According to r2SCAN, orthorhombic Ag3B5O9 in No. 19 has a total magnetic moment per atom of 0.0 Bohr magnetons per atom.
According to r2SCAN, orthorhombic Mn2Sr2O5 in No. 55 has a formation enthalpy of -2.6 eV per atom.